First-principles data

Crystal	Case	Functional	Remark	Result
polar orthorhombic (Pca21) HfO2 with Al on 3.12% of the cation sites and H on 1.56% of the anion sites	stress-free, one quasi-random Hf31AlO63H cell, single domain, axis 1 the long one and 3 along the polarization as counted from fluorite	HSE06	not checked against measurements	piezoelectric modulus d33 -2.0 pm/V; piezoelectric modulus d31 -4.5 pm/V; piezoelectric modulus d32 -1.5 pm/V; piezoelectric modulus d15 -4.6 pm/V; piezoelectric modulus d24 5.3 pm/V; thin-film piezoelectric coefficient d33,f along c, substrate-clamped -3.62 pm/V
gas-phase protolysis Ru(CH3)Cp(CO)2 + CH3OH → Ru(CH3O)Cp(CO)2 + CH4	-	ωB97M-V//ωB97X-D3(BJ)	-	κ_Eckart (highest TS, 100 °C) 3.7; κ_Eckart (highest TS, 200 °C) 2.1; κ_Eckart (highest TS, 300 °C) 1.6; κ_Eckart (highest TS, 400 °C) 1.4